Calculated properties

Calculations on cuprite-type argentous oxide (+1.6% strain along [110], no Poisson relaxation) with HSE03 yield a theoretical E_gap of 0.8 eV. When unstrained Ag2O (Pn-3m) is measured, the band gap is 1.2 eV.
With GGA-PBE, we obtain for a sheet of HfPtSSe3 a theoretical E_gap of 0.6 eV.
With PBE+D3, we obtain for Ga2NP [P3m1, #156] (+2% isotropic strain within the (0001) plane) a theoretical E_gap of 0.0 eV.
With HSE, we obtain for cubic perovskite potassium trifluorozincate a theoretical E_gap of 6.1 eV.